Relaxed structures from a DFT study of the asymmetric 52.2° grain boundary (3 -4 0)/(2 -11 10) (Σ75) in fcc Ag

They can include metastable forms and reference structures, such as a clean host or a free molecule. Learned potentials proposed many of the starting structures, and made any amorphous part.

A form of the boundary (Ag229), relaxed in r2SCAN:
229
Lattice="10.4659 0 0.002 2.4152 12.076 -0.0062 0.0776 1.0307 31.9398" pbc="T T T"
Ag 4.23 2.299 0.222
Ag 5.029 6.316 0.232
Ag 5.839 10.343 0.218
Ag 1.41 2.859 0.612
Ag 2.21 6.882 0.628
Ag 3.021 10.908 0.641
Ag 9.054 3.424 1.008
Ag 9.859 7.438 1.006
Ag 10.667 11.481 0.997
Ag 6.233 3.989 1.433
Ag 7.028 8.003 1.441
Ag 7.857 12.047 1.437
Ag 2.622 0.53 1.865
Ag 3.413 4.54 1.876
Ag 4.225 8.579 1.861
Ag 10.267 1.1 2.234
Ag 11.06 5.092 2.259
Ag 11.879 9.14 2.27
Ag 8.23 5.666 2.64
Ag 9.045 9.7 2.612
Ag 7.449 1.671 2.67
Ag 4.632 2.222 3.085
Ag 5.405 6.216 3.125
Ag 6.257 10.295 3.091
Ag 1.805 2.767 3.514
Ag 2.601 6.783 3.489
Ag 3.438 10.859 3.531
Ag 11.067 11.417 3.832
Ag 9.439 3.335 3.9
Ag 10.259 7.338 3.859
Ag 6.616 3.902 4.326
Ag 7.406 7.91 4.298
Ag 8.292 12 4.331
Ag 4.627 8.53 4.687
Ag 3.055 0.489 4.761
Ag 3.781 4.406 4.798
Ag 10.647 1.027 5.113
Ag 0.98 4.966 5.159
Ag 1.846 9.063 5.151
Ag 9.432 9.598 5.391
Ag 8.593 5.58 5.485
Ag 7.858 1.625 5.637
Ag 6.695 10.267 5.935
Ag 5.049 2.133 5.97
Ag 5.736 6.104 6.039
Ag 2.964 6.717 6.285
Ag 2.139 2.579 6.497
Ag 3.946 10.919 6.458
Ag 11.422 11.259 6.612
Ag 10.671 7.24 6.682
Ag 9.814 3.286 6.846
Ag 7.731 7.808 7.16
Ag 6.908 3.898 7.266
Ag 8.732 11.958 7.276
Ag 5.039 8.47 7.419
Ag 4.091 4.151 7.773
Ag 0.229 0.876 7.968
Ag 1.321 4.996 8.11
Ag 9.74 9.388 8.096
Ag 2.428 9.327 8.18
Ag 3.95 1.118 8.306
Ag 8.984 5.539 8.257
Ag 6.908 10.27 8.726
Ag 8.107 1.912 8.758
Ag 3.55 6.585 8.928
Ag 6.315 6.162 9.138
Ag 1.811 2.616 9.421
Ag 11.054 11.327 9.376
Ag 11.329 7.48 9.487
Ag 4.435 11.585 9.596
Ag 5.708 3.135 9.829
Ag 4.821 8.823 10.088
Ag 8.472 12.329 10.134
Ag 9.759 3.8 10.321
Ag 8.894 9.515 10.642
Ag 9.066 6.68 10.674
Ag 10.223 0.997 10.775
Ag 3.368 4.48 10.887
Ag 2.433 10.077 11.028
Ag 3.673 1.469 11.192
Ag 2.862 7.291 11.413
Ag 7.2 4.885 11.548
Ag 6.451 10.706 11.532
Ag 7.703 2.069 11.668
Ag 6.812 7.829 11.7
Ag 11.287 5.547 12.075
Ag 10.519 11.328 12.121
Ag 1.325 2.758 12.274
Ag 10.883 8.421 12.284
Ag 4.072 11.908 12.559
Ag 5.256 3.245 12.774
Ag 4.919 6.118 12.807
Ag 4.474 9.065 12.9
Ag 8.083 12.481 13.055
Ag 9.306 3.864 13.284
Ag 8.862 6.742 13.431
Ag 8.464 9.622 13.403
Ag 9.725 1.032 13.611
Ag 2.876 4.505 13.88
Ag 2.04 10.227 13.9
Ag 3.268 1.604 14.107
Ag 2.442 7.367 14.106
Ag 6.073 10.83 14.44
Ag 6.894 5.023 14.485
Ag 7.295 2.174 14.6
Ag 6.468 7.938 14.581
Ag 10.909 5.631 15.019
Ag 10.091 11.403 14.952
Ag 0.871 2.791 15.16
Ag 10.489 8.527 15.158
Ag 3.66 11.998 15.454
Ag 4.883 3.369 15.68
Ag 4.488 6.249 15.681
Ag 4.058 9.148 15.74
Ag 7.69 12.583 15.964
Ag 8.907 3.941 16.2
Ag 8.477 6.84 16.259
Ag 8.082 9.72 16.26
Ag 9.305 1.091 16.486
Ag 2.476 4.562 16.782
Ag 12.094 10.298 16.78
Ag 2.056 7.458 16.921
Ag 2.874 1.686 16.988
Ag 5.67 10.915 17.341
Ag 6.496 5.151 17.359
Ag 6.892 2.259 17.501
Ag 6.071 8.066 17.455
Ag 10.523 5.722 17.834
Ag 9.697 11.485 17.834
Ag 10.925 2.862 18.04
Ag 10.089 8.584 18.06
Ag 3.24 12.057 18.329
Ag 4.501 3.467 18.537
Ag 4.103 6.347 18.509
Ag 3.659 9.225 18.656
Ag 7.298 12.684 18.879
Ag 8.491 4.024 19.04
Ag 8.046 6.971 19.134
Ag 7.709 9.844 19.167
Ag 8.893 1.181 19.381
Ag 2.082 4.668 19.657
Ag 11.64 10.331 19.667
Ag 2.446 1.761 19.819
Ag 1.678 7.542 19.866
Ag 6.153 5.26 20.24
Ag 5.262 11.02 20.273
Ag 6.514 2.383 20.408
Ag 5.764 8.204 20.392
Ag 10.103 5.798 20.527
Ag 9.292 11.62 20.748
Ag 10.532 3.012 20.912
Ag 9.597 8.609 21.053
Ag 2.742 12.092 21.165
Ag 4.071 3.574 21.298
Ag 3.899 6.409 21.267
Ag 3.206 9.289 21.619
Ag 4.493 0.76 21.806
Ag 8.144 4.266 21.852
Ag 7.257 9.954 22.112
Ag 8.529 1.504 22.344
Ag 1.636 5.609 22.453
Ag 11.154 10.473 22.519
Ag 1.911 1.762 22.564
Ag 6.65 6.927 22.802
Ag 9.415 6.504 23.012
Ag 6.057 2.819 23.214
Ag 4.858 11.177 23.182
Ag 9.015 11.971 23.634
Ag 3.981 7.551 23.683
Ag 3.225 3.701 23.844
Ag 10.537 3.762 23.76
Ag 11.644 8.093 23.831
Ag 12.736 12.213 23.972
Ag 8.874 8.938 24.167
Ag 7.926 4.619 24.521
Ag 4.233 1.132 24.664
Ag 6.057 9.191 24.674
Ag 5.234 5.281 24.78
Ag 3.151 9.803 25.094
Ag 1.543 1.83 25.329
Ag 2.294 5.849 25.259
Ag 10.826 10.51 25.443
Ag 9.019 2.17 25.482
Ag 10.001 6.372 25.655
Ag 7.229 6.986 25.901
Ag 6.27 2.822 26.005
Ag 7.916 10.956 25.971
Ag 5.107 11.464 26.304
Ag 3.533 3.491 26.55
Ag 4.372 7.509 26.456
Ag 11.119 4.026 26.79
Ag 1.519 8.124 26.779
Ag 2.318 12.062 26.827
Ag 9.184 8.683 27.143
Ag 9.91 12.6 27.18
Ag 8.338 4.559 27.254
Ag 4.673 1.09 27.61
Ag 5.559 5.179 27.643
Ag 6.349 9.187 27.614
Ag 3.526 9.754 28.041
Ag 1.898 1.672 28.108
Ag 2.706 5.752 28.081
Ag 9.527 2.23 28.409
Ag 11.16 10.323 28.427
Ag 10.364 6.306 28.451
Ag 6.708 2.795 28.85
Ag 7.56 6.873 28.815
Ag 8.333 10.868 28.855
Ag 3.92 3.389 29.328
Ag 4.735 7.423 29.301
Ag 5.516 11.418 29.271
Ag 1.086 3.949 29.671
Ag 1.905 7.997 29.682
Ag 2.698 11.989 29.706
Ag 8.74 4.51 30.079
Ag 9.552 8.549 30.064
Ag 10.343 12.559 30.075
Ag 5.108 1.042 30.504
Ag 5.937 5.086 30.499
Ag 6.732 9.1 30.507
Ag 2.298 1.608 30.944
Ag 3.106 5.651 30.935
Ag 3.911 9.665 30.933
Ag 9.944 2.181 31.299
Ag 10.755 6.207 31.313
Ag 11.555 10.23 31.328
Ag 7.126 2.746 31.722
Ag 7.936 6.773 31.708
Ag 8.735 10.79 31.718
